DFT results

compound  functional  remark  κ_AF at 300 K [W m-1 K-1]  thermal diffusivity a (T = 300 K) [mm²/s]
glassy HfLaZrOxNy (Hf:La:Zr = 51:37:12, O:N = 54:46)  r²SCAN+rVV10  a learned potential made the glass; this method failed its lab check; its conductivities tend to be low  0.740  0.337
amorphous Al79Nb21 oxide  r²SCAN+rVV10  a learned potential made the glass; this method failed its lab check; its conductivities tend to be low  1.26  0.511
amorphous Ge19Te44S37  r²SCAN+rVV10  a learned potential made the glass; the alloy has partly unmixed; this method failed its lab check; its conductivities tend to be low  0.139  0.115
glassy Al0.73Ta0.27O1.77  r²SCAN+rVV10  a learned potential made the glass; this method failed its lab check; its conductivities tend to be low  0.994  0.415
amorphous Al45Y24Si19Hf12 oxide  r²SCAN+rVV10  a learned potential made the glass; this method failed its lab check; its conductivities tend to be low  0.884  0.385
glassy Si0.65Sr0.35O1.65  r²SCAN+rVV10  a learned potential made the glass; this method failed its lab check; its conductivities tend to be low  0.630  0.338
glassy SiAlOxNy (Si:Al = 75:25, O:N = 51:49)  r²SCAN+rVV10  a learned potential made the glass; this method failed its lab check; its conductivities tend to be low  1.19  0.583
glassy N0.52Si0.48 (density 2.686 g/cm³)  r²SCAN+rVV10  a learned potential made the glass; this method failed its lab check; its conductivities tend to be low  1.21  0.635
amorphous As38Se37Te25  r²SCAN+rVV10  a learned potential made the glass; this method failed its lab check; its conductivities tend to be low  0.139  0.108
glassy SiLaAlOxNy (Si:La:Al = 56:36:8, O:N = 85:15)  r²SCAN+rVV10  a learned potential made the glass; this method failed its lab check; its conductivities tend to be low  0.679  0.335
glassy SiAlBaOxNy (Si:Al:Ba = 66:26:8, O:N = 66:34)  r²SCAN+rVV10  a learned potential made the glass; this method failed its lab check; its conductivities tend to be low  0.952  0.495
glassy Si0.5La0.33Ti0.17O1.835  r²SCAN+rVV10  a learned potential made the glass; this method failed its lab check; its conductivities tend to be low  0.680  0.332
glassy Hf0.59Ti0.29Y0.12O1.94  r²SCAN+rVV10  a learned potential made the glass; this method failed its lab check; its conductivities tend to be low  0.871  0.338
amorphous Ge5Te76Se19  r²SCAN+rVV10  a learned potential made the glass; this method failed its lab check; its conductivities tend to be low  0.138  0.120
glassy Ge31Se13Te56  r²SCAN+rVV10  a learned potential made the glass; this method failed its lab check; its conductivities tend to be low  0.135  0.112
amorphous C62N16Si14H8 at 2.370 g/cm³  r²SCAN+rVV10  a learned potential made the glass; this method failed its lab check; its conductivities tend to be low  1.23  0.664
glassy Ge10Sb11Se67Te12  r²SCAN+rVV10  a learned potential made the glass; this method failed its lab check; its conductivities tend to be low  0.138  0.109
amorphous Si40Al31Hf29 oxynitride with 10% N  r²SCAN+rVV10  a learned potential made the glass; this method failed its lab check; its conductivities tend to be low  0.752  0.348
glassy Si0.92Mg0.08O1.92  r²SCAN+rVV10  a learned potential made the glass; the cells have voids; this method failed its lab check; its conductivities tend to be low  0.940  0.553
glassy Si–B–C–H (37 at.% Si, 18 at.% B, 5 at.% C and 40 at.% H, density 2.195 g/cm³)  r²SCAN+rVV10  a learned potential made the glass; the alloy has partly unmixed; this method failed its lab check; its conductivities tend to be low  0.615  0.291
glassy HfAlOxNy (Hf:Al = 70:30, O:N = 50:50)  r²SCAN+rVV10  a learned potential made the glass; this method failed its lab check; its conductivities tend to be low  0.772  0.317
glassy Al0.58Mg0.21Ti0.21O1.5  r²SCAN+rVV10  a learned potential made the glass; this method failed its lab check; its conductivities tend to be low  1.39  0.555
glassy Ti0.58Ta0.42O2.21  r²SCAN+rVV10  a learned potential made the glass; this method failed its lab check; its conductivities tend to be low  0.873  0.355
an amorphous solid of 40.0% P2O5, 20.0% Al2O3, 35.0% Na2O, 5.0% K2O by moles  r²SCAN+rVV10  a learned potential made the glass; this method failed its lab check; its conductivities tend to be low  0.648  0.313
glassy HfScOxNy (Hf:Sc = 82:18, O:N = 76:24)  r²SCAN+rVV10  a learned potential made the glass; this method failed its lab check; its conductivities tend to be low  0.820  0.328
an amorphous solid of 48.0% SiO2, 52.0% PbO by moles  r²SCAN+rVV10  a learned potential made the glass; this method failed its lab check; its conductivities tend to be low  0.399  0.221
glassy Sn0.71Mg0.22Ga0.07O1.745  r²SCAN+rVV10  a learned potential made the glass; this method failed its lab check; its conductivities tend to be low  0.854  0.338
glassy Ta0.54Ge0.26Ti0.2O2.27  r²SCAN+rVV10  a learned potential made the glass; this method failed its lab check; its conductivities tend to be low  0.702  0.316
glassy In0.4Sn0.34Si0.26O1.8  r²SCAN+rVV10  a learned potential made the glass; this method failed its lab check; its conductivities tend to be low  0.676  0.292
glassy Si–C–N–H (45 at.% Si, 23 at.% C, 11 at.% N and 21 at.% H, density 2.408 g/cm³)  r²SCAN+rVV10  a learned potential made the glass; this method failed its lab check; its conductivities tend to be low  0.898  0.468
glassy Zn0.63Ga0.37O1.185  r²SCAN+rVV10  a learned potential made the glass; this method failed its lab check; its conductivities tend to be low  0.768  0.294
glassy Zn0.6Sn0.23In0.17O1.32  r²SCAN+rVV10  a learned potential made the glass; this method failed its lab check; its conductivities tend to be low  0.809  0.307